At the r2SCAN+rVV10 level, TlTaO3 [Pm-3m, No. 221] shows a formation energy of -2.44 eV/atom.
At the DFT-r2SCAN level, In2ZrBr6 [Fm-3m, No. 225] shows a formation energy of -1.25 eV/atom.
According to r2SCAN+rVV10, averaged at 300 K, In2SiS4 [I222, No. 23] has a mean hole mass of 1.55 mₑ.
At the DFT-HSE06 level, NaTh2N3 [Immm, No. 71] shows a calculated band gap of 1.92 eV.
At the DFT-r2SCAN level, Li2AgPb [F-43m] shows a net magnetic moment of 0.00 μB/atom.
At the Boltzmann transport at a constant relaxation time (r2SCAN's bands fitted to HSE06's, with spin-orbit coupling) level, Ca2PtH4 [I4/mmm, No. 139] (temperature: 600, bands: hse06) shows a Seebeck coefficient without doping at 600 K of -143 μV/K.
At the DFT-HSE06 level, Sr2AuAs [Fm-3m, No. 225] shows a calculated band gap of 0.80 eV.
According to r2SCAN+rVV10, YBi2O4I [P4/mmm, No. 123] has a calculated least direct gap of 2.34 eV.
At the r2SCAN+rVV10 level, Ga4SeS3 [P3m1] shows a calculated Kane energy of the transition across the least direct gap of 2.50 eV.
At the time-dependent LDA level, AgHg2AlS4 [I-42m, No. 121] shows a main peak of electron energy loss by TDDFT of 17.4 eV.
According to DFT-r2SCAN, Tl2BaO4 [Pnma, No. 62] has a density of 9.35 g/cm³, an energy above competing phases of -27 meV/atom and a cohesive energy of 3.95 eV/atom.
According to phonons alone in r2SCAN, at 300 K, Mg4In3N [P-3m1, No. 164] has a mean free path of electrons at 300 K in r2SCAN of 9.7 nm.
At the DFT-PBEsol level, Sr2MgCd2 [Immm, No. 71] (wavelength: 350, thickness: 10) shows a least plasma energy over polarisations of 3.26 eV, a ratio of the second-greatest to the greatest of the three principal plasma energies of 0.95, a reflectance at 350 nm of 46 %, a plasmonic quality −ε1/ε2 at 350 nm of 0.53, a lightness L* of 86 and a redness a* of 4.
At the DFT-r2SCAN level, Li3Lu(BO3)2 [P-3, No. 147] shows a volume of 10.0 Å³/atom.
According to DFT-r2SCAN, Sr3Cu3Zn [R3m, No. 160] has a net magnetic moment of 0.00 μB/atom.
At the DFT-r2SCAN level, Y3O4Br [R-3m, No. 166] shows a volume of 16.5 Å³/atom.